Calculated properties

- Li2SnF6 (R3): r2SCAN meta-GGA formation energy -2.96 eV/atom
- ScRhIn5 (P4/mmm): DFT-LDA formation energy -0.44 eV/atom
- La3LuNi4Sn2 (Amm2): PET-OMat-S (machine-learned potential) formation energy -0.55 eV/atom
- SrCaY4O8 (Amm2): SevenNet-l3i5 (machine-learned potential) formation energy -3.30 eV/atom
- tetragonal RuW₄Ta₅ (P4/mmm): N12 formation energy -0.16 eV/atom
- CdTi2Mo (P4/mmm): LAK formation energy -0.07 eV/atom
- trigonal RuBaSbO₆ (P312): r2SCAN meta-GGA formation energy -1.90 eV/atom
- trigonal Ca₃Sc₃Si₂TaO₁₄ (P321): TM (remark: doubtful: it includes the strain energy of another functional's geometry) formation energy -3.23 eV/atom